{"compound": "amorphous In-Ga-Zn oxide (In:Ga:Zn = 1:4:1)", "system": "Ga atom (neighbours O at 1.77, 1.83, 1.85 and 2.10 Å; nearest metal Ga at 2.79 Å; 2.94 Å from the defect) at an O vacancy (charge +2; the missing O was bonded to 3 Ga; nearest metals Ga at 2.3 Å, Ga at 2.3 Å, Ga at 2.9 Å, Zn at 3.0 Å and Ga at 3.0 Å)", "method": "LAK ΔSCF on r2SCAN geometries", "remark": "not checked against measurements; a learned potential made the glass; includes a lasting rearrangement of the glass; without the cell's charged background, about 0.2 eV higher per unit of positive charge", "XPS chemical shift ΔE_b of the Ga 2p level relative to its mean in the defect-free film [eV]": 0.48}
{"compound": "α-Al2O3", "system": "Ge incorporated on the Al sublattice complexed with Ga incorporated on the Al sublattice, charge -1, atom: Ga with 6 O at 1.95 to 2.00 Å, part of the defect", "method": "HSE06 ΔSCF on r2SCAN geometries", "remark": "such values missed their lab check, which had only other elements", "Ga 2p binding energy minus that of gallium substituting for aluminum in charge state 0 [eV]": -0.71}
{"compound": "amorphous Ga-Zn oxide (Ga:Zn = 1:1)", "system": "Ga atom (neighbours O at 1.85, 1.92 and 1.96 Å; H at 1.54 Å; nearest metal Ga at 2.91 Å; 1.54 Å from the defect) at interstitial H (charge -1; as H on metal; nearest metals Ga at 1.5 Å, Zn at 2.8 Å, Zn at 2.9 Å, Ga at 3.1 Å and Ga at 3.2 Å)", "method": "HSE06 ΔSCF on r2SCAN geometries", "remark": "not checked against measurements; a learned potential made the glass; usually not the lowest form at this charge; without the cell's charged background, about 0.2 eV higher per unit of positive charge", "XPS chemical shift ΔE_b of the Ga 2p level relative to its mean in the defect-free film [eV]": -0.51}
{"compound": "coherently strained Al0.25Ga0.75N on GaN(0001)", "system": "Ga atom (bonded to 3 N at 1.88 to 1.89 Å and 1 F at 2.19 Å; bonded to the added F; 0.9 Å into the GaN from the interface at the Ga face (0001) of GaN) at an N vacancy with added F (charge +2; 1.6 Å into the GaN from the interface at the Ga face (0001) of GaN) in a stack", "method": "HSE06 ΔSCF", "remark": "atoms' shifts narrowly missed their lab check; one small model of the interface; the alloy is an ordered stand-in", "change in the same atom's Ga 2p binding energy on introducing the defect [eV]": 1.60}
{"compound": "a-InGaO (In:Ga = 1:2)", "system": "Ga atom (neighbours O at 1.77, 1.78 and 1.78 Å; nearest metal Ga at 2.88 Å; 2.45 Å from the defect) at an O vacancy (charge +2; the missing O was bonded to 3 Ga; nearest metals Ga at 2.1 Å, Ga at 2.4 Å, Ga at 2.5 Å, In at 3.2 Å and Ga at 3.3 Å)", "method": "HSE06 ΔSCF on r2SCAN geometries", "remark": "not checked against measurements; a learned potential made the glass; without the cell's charged background, about 0.2 eV higher per unit of positive charge", "XPS chemical shift ΔE_b of the Ga 2p level relative to its mean in the defect-free film [eV]": 1.08}
{"compound": "amorphous In-Ga-Zn oxide (In:Ga:Zn = 2:1:3)", "system": "Ga atom (neighbours O at 1.82, 1.84, 1.86 and 1.89 Å; nearest metal Zn at 2.94 Å), defect-free, quenched sample 3", "method": "LAK ΔSCF on r2SCAN geometries", "remark": "not checked against measurements; a learned potential made the glass", "XPS chemical shift ΔE_b of the Ga 2p level relative to its mean in the defect-free film [eV]": 0.30}
{"compound": "non-crystalline HfO2 layer over a non-crystalline InGaZn4O7 underlayer", "system": "Ga atom (bonded to 3 O at 1.92 to 1.99 Å and 1 Hf at 3.13 Å; 1.5 Å from the defect's centre; 0.5 Å into the amorphous InGaZn4O7 from the interface) at an O vacancy (charge 0; 0.6 Å into the amorphous InGaZn4O7 from the interface) in a stack", "method": "HSE06 ΔSCF", "remark": "atoms' shifts narrowly missed their lab check; one small model of the interface", "ΔBE(Ga 2p) vs. the interior mean of defect-free amorphous InGaZn4O7 [eV]": -1.02}
{"compound": "In-Ga-Zn oxide (amorphous, 2:1:1 metal atomic ratio)", "system": "Ga atom (neighbours O at 1.95, 1.96, 1.97, 2.11 and 2.13 Å; H at 1.61 Å; nearest metal Zn at 2.77 Å; 1.61 Å from the defect) at interstitial H (charge -1; as H on metal; nearest metals Ga at 1.6 Å, In at 2.6 Å, Ga at 2.7 Å, Zn at 2.7 Å and Ga at 2.8 Å)", "method": "LAK ΔSCF on r2SCAN geometries", "remark": "not checked against measurements; a learned potential made the glass; usually not the lowest form at this charge; without the cell's charged background, about 0.2 eV higher per unit of positive charge", "XPS chemical shift ΔE_b of the Ga 2p level relative to its mean in the defect-free film [eV]": -0.78}
{"compound": "In-Ga-Zn oxide (amorphous, 1:3:6 metal atomic ratio)", "system": "Ga atom (with a share of the trapped electrons; neighbours O at 1.88, 1.91 and 1.92 Å; nearest metal Zn at 2.56 Å; 1.56 Å from the defect) at an O vacancy (charge 0; the missing O was bonded to 1 Ga and 3 Zn; nearest metals Zn at 1.4 Å, Ga at 1.6 Å, Zn at 2.4 Å, Zn at 2.6 Å and Zn at 3.3 Å)", "method": "r2SCAN ΔSCF", "remark": "not checked against measurements; a learned potential made the glass; includes a lasting rearrangement of the glass", "XPS chemical shift ΔE_b of the Ga 2p level relative to its mean in the defect-free film [eV]": -0.75}
{"compound": "amorphous Ga-Zn oxide (Ga:Zn = 2:1)", "system": "Ga atom (with a share of the trapped electrons; neighbours O at 1.93, 1.94 and 1.96 Å; nearest metal Ga at 2.58 Å; 3.93 Å from the defect) at interstitial H (charge -1; as a hydroxyl; nearest metals Ga at 2.5 Å, Zn at 2.5 Å, Zn at 2.5 Å, Ga at 3.0 Å and Ga at 3.0 Å)", "method": "HSE06 ΔSCF on r2SCAN geometries", "remark": "not checked against measurements; a learned potential made the glass; metals trap two of the electrons; includes a lasting rearrangement of the glass; without the cell's charged background, about 0.2 eV higher per unit of positive charge", "XPS chemical shift ΔE_b of the Ga 2p level relative to its mean in the defect-free film [eV]": 0.00}
{"compound": "non-crystalline Al2O3 layer over a non-crystalline InGaZnO4 underlayer", "system": "Ga atom (bonded to 4 O at 1.79 to 1.88 Å; 3.1 Å from the defect's centre; 0.3 Å into the amorphous InGaZnO4 from the interface) at an O vacancy with added H (charge +3; 2.1 Å into the amorphous InGaZnO4 from the interface) in a stack", "method": "HSE06 ΔSCF", "remark": "atoms' shifts narrowly missed their lab check; one small model of the interface; includes a wider rearrangement of the stack; an unsure alignment; atoms move off their sites; the passivant doesn't stay bonded at the defect", "ΔBE(Ga 2p) vs. the interior mean of defect-free amorphous InGaZnO4 [eV]": 0.46}
{"compound": "a-InGaO (In:Ga = 1:5)", "system": "Ga atom (neighbours O at 1.83, 1.97, 1.99, 2.00, 2.08 and 2.26 Å; nearest metal Ga at 2.83 Å; 2.69 Å from the defect) at interstitial H (charge +1; as a hydroxyl; nearest metals Ga at 2.4 Å, Ga at 2.6 Å, Ga at 2.7 Å, In at 2.8 Å and In at 2.9 Å)", "method": "r2SCAN ΔSCF", "remark": "not checked against measurements; a learned potential made the glass; without the cell's charged background, about 0.2 eV higher per unit of positive charge", "XPS chemical shift ΔE_b of the Ga 2p level relative to its mean in the defect-free film [eV]": -0.08}